First-principles data

According to r2SCAN+rVV10, non-crystalline Sb0.28Se0.25Ge0.24Te0.23 (remark: a learned potential made the glass) has a mean Born charge (Ge) of 2.17 e, a mean Born charge (Sb) of 1.95 e, a mean Born charge (Se) of -2.36 e and a mean Born charge (Te) of -2.06 e.
At the r2SCAN+rVV10 level, non-crystalline aluminum silicon zirconium boron oxynitride (Si/(Al+Si+Zr+B) = 0.38, Zr/(Al+Si+Zr+B) = 0.1, B/(Al+Si+Zr+B) = 0.09, N/(N+O) = 0.16) (remark: a learned potential made the glass) shows a mean Born charge (Al) of 2.82 e, a mean Born charge (B) of 2.18 e, a mean Born charge (N) of -2.17 e, a mean Born charge (O) of -1.86 e, a mean Born charge (Si) of 3.22 e and a mean Born charge (Zr) of 4.35 e.